r2SCAN+rVV10 run on monoclinic La4Bi2AsSe [No. 10] finished: band center ε_4p − EF of occupied Se states = -4.22 eV
r2SCAN run on tetragonal Mg4Cu3Ag [No. 123] finished: minimum magnesium–copper bond distance d_min = 2.71 Å, minimum magnesium–silver bond distance d_min = 2.78 Å
r2SCAN+U+rVV10 run on RbCdFeCl5 [C2/c] finished: convex hull distance ΔE_hull = 51 meV atom⁻¹, ρ_calc = 3.22 g/cm³
r2SCAN+U run on monoclinic Cs2NpBr4Cl2 [No. 12] finished: Vzz at the Cs nucleus = -0.84 ×10²¹ V/m², quadrupole asymmetry parameter for cesium = 0.22, abs(CQ) for Cs = 0.070 MHz, highest NQR transition frequency for Cs = 0.015 MHz, Vzz at the Br nucleus = 11.1 ×10²¹ V/m², quadrupole asymmetry parameter for bromine = 0.31
r2SCAN run on B2 NdMg finished: lightness in the CIE L*a*b* color space = 82, CIELAB a* = 0.00, CIE b* = 4, colour coordinate C* (CIELAB) = 4
r2SCAN+rVV10 run on La4SiSbTe2 [P2/m] finished: stiffness coefficient c11 = 102 GPa, stiffness coefficient c12 = 31.0 GPa, stiffness coefficient c13 = 44.3 GPa, stiffness coefficient c22 = 102 GPa, stiffness coefficient c23 = 44.3 GPa, stiffness coefficient c33 = 85.1 GPa
r2SCAN+rVV10 run on monoclinic LiAgCl4 [No. 15] finished: average Li Bader charge = 0.91 e, average Ag Bader charge = 0.93 e, average Cl Bader charge = -0.46 e
r2SCAN+rVV10 run on rhombohedral PtIrTe3 [No. 166] finished: per-atom electron population of the occupied Pt(5d) states = 8.9, band center ε_5d − EF of occupied Pt states = -3.45 eV, per-atom electron population of the occupied Ir(5d) states = 8.1, band center ε_5d − EF of occupied Ir states = -2.71 eV, per-atom electron population of the occupied Te(5s) states = 1.9, band center ε_5s − EF of occupied Te states = -11.64 eV
r2SCAN+rVV10 run on cubic HgSc2Se4 [No. 227] finished: quadrupole asymmetry parameter for selenium = 0.00
r2SCAN run on tetragonal La2Zn4Al3Ge [No. 115] finished: La 5d PDOS at EF (states/eV/La atom) = 0.49, La 4f PDOS at EF (states/eV/La atom) = 0.093, Zn 3d PDOS at EF (states/eV/Zn atom) = 0.011, Al 3p PDOS at EF (states/eV/Al atom) = 0.29, Ge 4s PDOS at EF (states/eV/Ge atom) = 0.088, Ge 4p PDOS at EF (states/eV/Ge atom) = 0.22
r2SCAN run on ε-HfH2 [I4/mmm] finished: avg. Bader vol. (Hf) = 13.8 Å3, avg. Bader vol. (H) = 6.0 Å3
r2SCAN run on tetragonal LaMnPdSi2 [No. 119] finished: ⟨ε2^inter⟩ (800–2500 nm) = 18
r2SCAN run on orthorhombic Nb2NiB2 [No. 65] finished: g(EF) = 0.49 per eV per atom
r2SCAN run on trigonal CaAlAtO6 [No. 163] finished: calculated smallest direct band-gap energy Eg,dir = 2.00 eV, calculated band gap in the presence of spin-orbit coupling = 1.96 eV, calculated minimum direct band gap with spin-orbit coupling = 2.04 eV
r2SCAN run on monoclinic lead(II) arsenate [No. 14] finished: bulk-to-shear modulus ratio = 1.92, longitudinal sound velocity vL = 3.31 km s⁻¹, shear sound velocity = 1.83 km s⁻¹, average speed of sound = 2.04 km s⁻¹, T_Debye = 245 K, glass limit of κ_lat = 0.63 W/mK
r2SCAN+rVV10 run on monoclinic BaSrPd [No. 12] finished: unscreened plasma energy of the conduction electrons = 2.22 eV, minimum Drude plasma frequency over polarization directions = 2.11 eV, lowest plasmon excitation energy = 5.99 eV, LSPR quality factor −ε′/ε″ (λ = 633 nm) = 0.33, solar absorptance αs (opaque) = 49 %, T_lum (film thickness 10 nm) = 48 %
r2SCAN+U run on trigonal Ba3CaPu2O9 [No. 150] finished: minimum plutonium–oxygen bond distance d_min = 2.08 Å, minimum calcium–oxygen bond distance d_min = 2.31 Å, minimum barium–oxygen bond distance d_min = 2.74 Å
r2SCAN+U run on orthorhombic PrMn2O5 [No. 55] finished: conduction-band density-of-states effective mass = 5.3 m_e, NC (300 K) = 3.1e+20 cm^-3, E(next same-spin CB) − E(lowest CB) = 0.00 eV, hole eff. mass = 7.5 m_e, m*_DOS,h = 7.4 m_e, effective density of states in the valence band at 300 K = 5.1e+20 cm^-3
r2SCAN run on monoclinic Ti2CoAs [No. 11] finished: per-atom electron population of the occupied Ti(3d) states = 2.9, band center ε_3d − EF of occupied Ti states = -1.92 eV, per-atom electron population of the occupied Co(3d) states = 7.9, band center ε_3d − EF of occupied Co states = -2.07 eV, per-atom electron population of the occupied As(4s) states = 1.6, band center ε_4s − EF of occupied As states = -12.22 eV
r2SCAN run on tetragonal TmCo2Ge2 [No. 139] finished: per-atom electron population of the occupied Tm(5d) states = 2.2, band center ε_5d − EF of occupied Tm states = -3.16 eV, per-atom electron population of the occupied Co(3d) states = 7.9, band center ε_3d − EF of occupied Co states = -2.13 eV, per-atom electron population of the occupied Ge(4s) states = 1.3, band center ε_4s − EF of occupied Ge states = -9.70 eV
r2SCAN+rVV10 run on Pd3SnTe [Pmmn] finished: minimum palladium–tellurium bond distance d_min = 2.65 Å, shortest Pd–Pd distance = 2.77 Å, minimum palladium–tin bond distance d_min = 2.80 Å
r2SCAN run on ZrNb5 [Cmmm] finished: bulk elastic modulus = 153 GPa
r2SCAN+U shifted to the HSE06 gap run on tetragonal Rb2MoOF5 [No. 107] finished: threshold energy for direct absorption of 1 per micrometer = 5.75 eV, calculated absorption onset energy minus bandgap = 2.44 eV, threshold energy for direct absorption of 10 per micrometer = 5.86 eV, α_dir(589 nm) = 0.00 per μm, photovoltaic efficiency limit of a 0.5 μm film from direct optical transitions = 0.1 %
r2SCAN run on ThCr2Si2-type KNi2Se2 finished: magnetization = 0.27 T, spin polarization at the Fermi level = -32 %